DFT results

Formula, System, Theory, Remark, Surface density of contacts between the film's Zr and the electrode's Ru [per nm²], d_min(Zr_film–Ru_electrode) [Å], Mean contact distance d(Zr_film–Ru_electrode) [Å], Surface density of contacts between the film's Hf and the electrode's Ru [per nm²], d_min(Hf_film–Ru_electrode) [Å], Mean contact distance d(Hf_film–Ru_electrode) [Å]
a shorted capacitor of polar (Pca21) Hf0.5Zr0.5O2 (111) between Ru(0001) electrodes, "6 cation planes thick, ordered alloy, hcp Ru strained to fit the film, abrupt single-domain model, polarization counted from cubic fluorite, with 1/2 H added for each outermost cation at its top interface, polarized toward the top interface, at the interface that the polarization points toward", r2SCAN+rVV10, not checked against measurements, 15.5, 2.99, 3.41, 13.3, 3.04, 3.41
RuAl(110)/Pca2_1-Hf0.5Zr0.5O2(001)/RuAl(110) heterostructure under short-circuit boundary conditions, "6 cation planes thick, ordered alloy, CsCl-type RuAl strained to fit the film, abrupt single-domain model, polarization counted from cubic fluorite, at the interface that the polarization points away from", r2SCAN+rVV10, not checked against measurements, 6.3, 2.72, 3.26, 6.3, 2.76, 3.32